DFT results

| Formula | Symmetry | lab value | Theory | Result |
|---|---|---|---|---|
| Er1 Pm2 Rb3 S6 | #12 | - | r²SCAN+rVV10 shifted to the HSE06 gap | refractive index at long wavelengths 2.16; electronic permittivity 4.65; refractive index at 589 nm 2.26; birefringence at long wavelengths 0.097; birefringence at 589 nm 0.124; Abbe number 15 |
| F5 In1 Na1 Rb1 | #15 | - | r²SCAN shifted to the HSE06 gap | refractive index at long wavelengths 1.39; electronic permittivity 1.93; refractive index at 589 nm 1.40; birefringence at long wavelengths 0.010; birefringence at 589 nm 0.010; Abbe number 84 |
| C<sub>7</sub>H<sub>8</sub>BiBr<sub>3</sub>Te | #14 | - | r²SCAN shifted to the HSE06 gap with spin–orbit coupling | refractive index at long wavelengths 2.14; electronic permittivity 4.59; refractive index at 589 nm 2.35; birefringence at long wavelengths 0.104; birefringence at 589 nm 0.280; onset of direct absorption at 1 per μm 2.71 eV |
| Ho3AuO6 | P-1 | - | r²SCAN shifted to the HSE06 gap | refractive index at long wavelengths 2.10; electronic permittivity 4.41; refractive index at 589 nm 2.16; birefringence at long wavelengths 0.277; birefringence at 589 nm 0.326; Abbe number 25 |
| In1 Li1 P2 Se6 | #5 | - | r²SCAN+rVV10 shifted to the HSE06 gap | refractive index at long wavelengths 2.65; electronic permittivity 7.04; refractive index at 589 nm 2.89; birefringence at long wavelengths 0.366; birefringence at 589 nm 0.484; onset of direct absorption at 1 per μm 2.76 eV |
| Ga4 O8 Pb1 Sr1 | #44 | - | r²SCAN shifted to the HSE06 gap | refractive index at long wavelengths 1.89; electronic permittivity 3.56; refractive index at 589 nm 1.93; birefringence at long wavelengths 0.025; birefringence at 589 nm 0.035; Abbe number 27 |
| At1 Bi1 Ca1 O2 | #107 | - | r²SCAN shifted to the HSE06 gap with spin–orbit coupling | refractive index at long wavelengths 2.54; electronic permittivity 6.46; refractive index at 589 nm 2.62; birefringence at long wavelengths 0.275; birefringence at 589 nm 0.114; onset of direct absorption at 1 per μm 1.22 eV |
| thallium hexafluoroarsenate (TlAsF<sub>6</sub>) | #148 | - | r²SCAN shifted to the HSE06 gap | refractive index at long wavelengths 1.58; electronic permittivity 2.48; refractive index at 589 nm 1.59; birefringence at long wavelengths 0.009; birefringence at 589 nm 0.010; Abbe number 50 |
| Ge1 Li2 Rb2 S4 | #15 | - | r²SCAN+rVV10 shifted to the HSE06 gap | refractive index at long wavelengths 1.96; electronic permittivity 3.84; refractive index at 589 nm 2.02; birefringence at long wavelengths 0.029; birefringence at 589 nm 0.032; Abbe number 22 |
| Ba2 La2 O5 | #62 | - | r²SCAN shifted to the HSE06 gap | refractive index at long wavelengths 1.91; electronic permittivity 3.66; refractive index at 589 nm 1.95; birefringence at long wavelengths 0.011; birefringence at 589 nm 0.012; Abbe number 33 |
| NdMnPO | P4/nmm | - | r²SCAN shifted to the HSE06 gap | refractive index at long wavelengths 2.90; electronic permittivity 8.41; refractive index at 589 nm 3.44; birefringence at long wavelengths 0.390; birefringence at 589 nm 0.655; onset of direct absorption at 1 per μm 1.86 eV |
| Ir1 P1 S1 | #14 | - | r²SCAN shifted to the HSE06 gap | refractive index at long wavelengths 3.45; electronic permittivity 11.9; refractive index at 589 nm 3.83; birefringence at long wavelengths 0.037; birefringence at 589 nm 0.137; onset of direct absorption at 1 per μm 2.53 eV |
| C<sub>26</sub>H<sub>46</sub>O<sub>4</sub> | #2 | - | r²SCAN+rVV10 shifted to the HSE06 gap | refractive index at long wavelengths 1.63; electronic permittivity 2.67; refractive index at 589 nm 1.66; birefringence at long wavelengths 0.122; birefringence at 589 nm 0.138; Abbe number 38 |
| C10H18CaCl2F2N2O4 | P21 | - | r²SCAN+rVV10 shifted to the HSE06 gap | refractive index at long wavelengths 1.56; electronic permittivity 2.44; refractive index at 589 nm 1.58; birefringence at long wavelengths 0.050; birefringence at 589 nm 0.054; Abbe number 51 |
| Ca<sub>2</sub>Mg(PO<sub>4</sub>)<sub>2</sub>·2H<sub>2</sub>O | #2 | refractive index 1.642 (collinsite, single crystal, at 589 nm, middle principal value, may contain some Fe) | r²SCAN shifted to the HSE06 gap | refractive index at long wavelengths 1.63; electronic permittivity 2.67; refractive index at 589 nm 1.65; birefringence at long wavelengths 0.031; birefringence at 589 nm 0.032; Abbe number 81 |
| As2 Ni4 Sb2 Zr3 | #121 | - | r²SCAN shifted to the HSE06 gap | refractive index at long wavelengths 4.09; electronic permittivity 16.8; refractive index at 589 nm 4.74; birefringence at long wavelengths 0.121; birefringence at 589 nm 0.163; onset of direct absorption at 1 per μm 1.36 eV |
| CsInSn2F8 | P-1 | - | r²SCAN shifted to the HSE06 gap | refractive index at long wavelengths 1.65; electronic permittivity 2.73; refractive index at 589 nm 1.69; birefringence at long wavelengths 0.051; birefringence at 589 nm 0.063; Abbe number 26 |
| γ-GaSe | R3m | GaSe (phase not stated): refractive index 3 (at 514 nm, coarsely rounded value), electronic permittivity 7.443 (high frequency), size of the birefringence 0.35 (at 1000 nm, approximate value) | r²SCAN+rVV10 shifted to the HSE06 gap | refractive index at long wavelengths 2.68; electronic permittivity 7.16; refractive index at 589 nm 2.90; birefringence at long wavelengths 0.051; birefringence at 589 nm 0.025; onset of direct absorption at 1 per μm 2.10 eV |
| B5 K2 Na1 O10 Zn1 | #15 | - | r²SCAN shifted to the HSE06 gap | refractive index at long wavelengths 1.53; electronic permittivity 2.33; refractive index at 589 nm 1.54; birefringence at long wavelengths 0.019; birefringence at 589 nm 0.020; Abbe number 71 |
| Br2 Pd1 Po1 | #11 | - | r²SCAN+rVV10 shifted to the HSE06 gap | refractive index at long wavelengths 3.68; electronic permittivity 13.5; refractive index at 589 nm 4.97; birefringence at long wavelengths 0.851; birefringence at 589 nm 1.589; onset of direct absorption at 1 per μm 1.41 eV |
| Cs2 H1 O4 V1 | #36 | - | r²SCAN shifted to the HSE06 gap | refractive index at long wavelengths 1.71; electronic permittivity 2.91; refractive index at 589 nm 1.74; birefringence at long wavelengths 0.031; birefringence at 589 nm 0.035; Abbe number 32 |
| CaHgF6 | R-3 | - | r²SCAN shifted to the HSE06 gap | refractive index at long wavelengths 1.80; electronic permittivity 3.24; refractive index at 589 nm 1.92; birefringence at long wavelengths 0.050; birefringence at 589 nm 0.064; onset of direct absorption at 1 per μm 3.33 eV |
| Er2 Pa1 Rb2 Te6 | #12 | - | r²SCAN+rVV10 shifted to the HSE06 gap | refractive index at long wavelengths 2.32; electronic permittivity 5.38; refractive index at 589 nm 2.49; birefringence at long wavelengths 0.188; birefringence at 589 nm 0.290; onset of direct absorption at 1 per μm 2.25 eV |
| Al4 Co2 O12 Zn3 | #12 | - | r²SCAN+U shifted to the HSE06 gap | refractive index at long wavelengths 1.93; electronic permittivity 3.71; refractive index at 589 nm 1.97; birefringence at long wavelengths 0.056; birefringence at 589 nm 0.063; Abbe number 31 |